{"compound": "hexagonal SnC6", "space_group": "#191", "method": "PET-OMat-S (machine-learned potential)", "remark": "doubtful: it relaxed to a cell whose proportions differ from the given one's by over 8%", "single-crystal elastic constant C11 [GPa]": 519.4, "single-crystal elastic constant C12 [GPa]": 113.2, "single-crystal elastic constant C13 [GPa]": -63.12, "single-crystal elastic constant C33 [GPa]": 219.4, "single-crystal elastic constant C44 [GPa]": -0.01}
{"compound": "tetragonal PrFe2GaPb", "space_group": "#107", "method": "SevenNet-l3i5 (machine-learned potential)", "remark": "not the ground state", "single-crystal elastic constant C11 [GPa]": 82.17, "single-crystal elastic constant C12 [GPa]": 54.55, "single-crystal elastic constant C13 [GPa]": 60.48, "single-crystal elastic constant C33 [GPa]": 87.49, "single-crystal elastic constant C44 [GPa]": -190.1}
{"compound": "cubic Ta2MoZn", "space_group": "#225", "method": "PET-OMAD-S (machine-learned potential)", "single-crystal elastic constant C11 [GPa]": 195.5, "single-crystal elastic constant C12 [GPa]": 196.2, "single-crystal elastic constant C44 [GPa]": 76.58}
{"compound": "LiMg", "space_group": "P4/mmm", "system": "on the lattice of LiBi", "method": "PET-MAD-S 1.6 (machine-learned potential)", "single-crystal elastic constant C11 [GPa]": 29.25, "single-crystal elastic constant C12 [GPa]": 1.91, "single-crystal elastic constant C13 [GPa]": 12.81, "single-crystal elastic constant C33 [GPa]": 10.40, "single-crystal elastic constant C44 [GPa]": 22.53}